First-principles data

compound; space group; case; functional; result
RuAsP; P212121; (102) surface; RPBE; H adsorption energy (RPBE) -0.36 eV
Ra2VO2N2H; Pnma; -; r2SCAN+D4; cell volume per atom 16.5 Å3/atom
monoclinic V2GeAs3; Cm; -; r2SCAN; ΔHf -0.33 eV atom⁻¹
LaNi9Ge4; I4/mcm; -; r2SCAN; "ρ 8.68 g/cc; formation energy ΔEcp relative to the most competing phases 12 meV per atom; cohesive energy Ec 4.77 eV atom⁻¹; N(EF) 0.83 per eV per atom"